1. α-quartz GeO<sub>2</sub>: r²SCAN mass density 4.257 g/cm^3, mean NN distance 1.746 Å, unit-cell edge length a 4.989 Å, c 5.681 Å, average distance between Ge and its 4 nearest neighbours 1.749 Å; vs experimental value: density 4.228 g/cm³ (α-quartz type, 298 K), a = 4.97, c = 5.65 Å (low-quartz structure, hexagonal)
2. ordered Sc<sub>0.6</sub>Al<sub>0.4</sub>N (R-3m): PBEsol mass density 4.279 g/cm^3, mean NN distance 2.137 Å, average distance between Al and its 6 nearest neighbours 2.096 Å
3. V<sub>3</sub>Nb<sub>2</sub>TaN<sub>6</sub> (P-6): PBEsol mass density 8.099 g/cm^3, mean NN distance 1.970 Å, unit-cell edge length a 5.039 Å, c 5.628 Å, average distance between Ta and its 6 nearest neighbours 2.147 Å, average distance between Nb and its 6 nearest neighbours 2.118 Å
4. InGaPSb (Pm): PBEsol mass density 5.200 g/cm^3, mean NN distance 2.521 Å, unit-cell edge length a 7.350 Å, unit-cell edge length b 4.223 Å, c 14.08 Å, β (conventional cell) 99.65 degrees
5. AlGa<sub>4</sub>AsPSb<sub>3</sub> (P1): PBE mass density 4.847 g/cm^3, mean NN distance 2.526 Å, unit-cell edge length a 7.302 Å, unit-cell edge length b 8.460 Å, c 9.440 Å, average distance between As and its 4 nearest neighbours 2.530 Å
6. Al<sub>4</sub>YN<sub>5</sub> (Immm): PBEsol mass density 4.584 g/cm^3, mean NN distance 2.032 Å, unit-cell edge length a 2.950 Å, unit-cell edge length b 4.393 Å, c 14.92 Å, average distance between Al and its 6 nearest neighbours 2.103 Å
7. In<sub>2</sub>GaSc<sub>3</sub>N<sub>6</sub> (Pm): PBEsol mass density 6.323 g/cm^3, mean NN distance 2.203 Å, unit-cell edge length a 5.472 Å, unit-cell edge length b 3.186 Å, c 7.810 Å, β (conventional cell) 91.01 degrees
8. LiGeSiN<sub>3</sub> (Cm): PBE mass density 3.889 g/cm^3, mean NN distance 1.809 Å, unit-cell edge length a 5.456 Å, unit-cell edge length b 9.449 Å, c 4.958 Å, β (conventional cell) 90.03 degrees
9. Ti2TaNbV2N6 (C2): r²SCAN mass density 7.927 g/cm^3, mean NN distance 2.086 Å, unit-cell edge length a 5.232 Å, unit-cell edge length b 9.051 Å, c 5.211 Å, β (conventional cell) 109.4 degrees
10. HfWO<sub>4</sub> (Pmmm): r²SCAN mass density 9.914 g/cm^3, mean NN distance 2.028 Å, unit-cell edge length a 3.052 Å, unit-cell edge length b 6.829 Å, c 6.852 Å, average distance between Hf and its 6 nearest neighbours 2.056 Å
11. Li<sub>2</sub>CPN (Fmm2): PBEsol mass density 1.319 g/cm^3, mean NN distance 1.740 Å, mean N NN distance 1.216 Å, mean P NN distance 1.671 Å
12. Cd4TeSe2S (P-42m): r²SCAN mass density 5.400 g/cm^3, mean NN distance 2.630 Å, unit-cell edge length a 6.176 Å, c 6.186 Å, average distance between Cd and its 4 nearest neighbours 2.678 Å
13. In4AlPAs4 (Imm2): r²SCAN mass density 5.088 g/cm^3, mean NN distance 2.545 Å, unit-cell edge length a 4.217 Å, unit-cell edge length b 21.20 Å, c 5.965 Å, average distance between In and its 4 nearest neighbours 2.623 Å
14. ZrGeSi<sub>2</sub>N<sub>4</sub>O<sub>2</sub> (P1): LDA mass density 3.817 g/cm^3, mean NN distance 1.725 Å, unit-cell edge length a 5.116 Å, unit-cell edge length b 5.475 Å, c 5.478 Å, average distance between Ge and its 4 nearest neighbours 1.807 Å
15. NiCu<sub>2</sub>O<sub>4</sub> (Imma): PBEsol mass density 6.111 g/cm^3, mean NN distance 1.903 Å, unit-cell edge length a 5.571 Å, unit-cell edge length b 5.644 Å, c 8.636 Å, average distance between Ni and its 4 nearest neighbours 1.895 Å
16. Mo<sub>3</sub>Se<sub>2</sub>S<sub>4</sub> (P1): PBE+D3(BJ) mass density 5.857 g/cm^3, mean NN distance 2.426 Å, unit-cell edge length a 5.527 Å, unit-cell edge length b 5.529 Å, c 6.403 Å, average distance between Se and its 3 nearest neighbours 2.529 Å
17. Si9Ge3N16 (P1): LDA mass density 3.832 g/cm^3, mean NN distance 1.731 Å, unit-cell edge length a 5.664 Å, unit-cell edge length b 7.824 Å, c 7.837 Å, average distance between Ge and its 4 nearest neighbours 1.822 Å
18. HfTiO4 (C2/m): PBEsol mass density 6.424 g/cm^3, mean NN distance 1.957 Å, unit-cell edge length b 3.870 Å, β (conventional cell) 111.1 degrees, average distance between Hf and its 6 nearest neighbours 2.058 Å; vs experimental value: HfTiO4 (Pbcn): density 7.21 g/cm³
19. In2GaAlAs2P2 (Pmm2): PBE mass density 4.482 g/cm^3, mean NN distance 2.479 Å, unit-cell edge length a 4.111 Å, unit-cell edge length b 8.277 Å, c 5.859 Å, average distance between As and its 4 nearest neighbours 2.562 Å
20. TeSe (C2): PBE+D3(BJ) mass density 6.099 g/cm^3, mean NN distance 2.672 Å, unit-cell edge length a 13.30 Å, unit-cell edge length b 4.177 Å, c 7.243 Å, β (conventional cell) 123.0 degrees
21. ordered Si<sub>0.25</sub>Ge<sub>0.75</sub>O<sub>2</sub> (C2): PBE mass density 3.333 g/cm^3, mean NN distance 1.710 Å, unit-cell edge length a 7.197 Å, unit-cell edge length b 7.189 Å, c 7.201 Å, β (conventional cell) 90.09 degrees
22. ordered Mg<sub>0.5</sub>Cd<sub>0.5</sub>O (P-4m2): PBEsol mass density 5.027 g/cm^3, mean NN distance 2.038 Å, average distance between Cd and its 4 nearest neighbours 2.192 Å, average distance between Mg and its 4 nearest neighbours 1.986 Å
23. ordered Al<sub>0.5</sub>Ga<sub>0.5</sub>P (P-4m2): PBE mass density 3.157 g/cm^3, mean NN distance 2.382 Å, average distance between Al and its 4 nearest neighbours 2.380 Å, average distance between Ga and its 4 nearest neighbours 2.388 Å
24. Mg2SnGeO6 (R3): PBEsol mass density 5.378 g/cm^3, mean NN distance 1.955 Å, unit-cell edge length a 5.134 Å, c 13.63 Å, average distance between Mg and its 3 nearest neighbours 2.030 Å